Compound & Case & Functional & Remark & ΔE_HOMO relative to the polar Pca2_1 phase, aligned at the anions [eV] & E_CBM − E_CBM(polar Pca21 phase), aligned at the anions [eV] \\
\hline
monoclinic (P21/c) HfO2 with Y on 6.25% of the cation sites and W on 3.12% of the cation sites & stress-free, one quasi-random Hf29Y2WO64 cell & HSE06 on r2SCAN+rVV10 geometries & not checked against measurements & 0.03 & -0.07 \\